Calculated properties

ZnTe (F-43m), +2.25% shear strain between [110] and [001] by HSE06 → average distance from each atom to its closest neighbor 2.651 Å, minimum first-shell distance around Te 2.651 Å, longest Te–X distance (X = first-shell neighbor) 2.671 Å
C14H14NiO16 (P-1) by r²SCAN (remark: doubtful) → reciprocal of the direction-averaged inverse hole effective mass 8.033 m0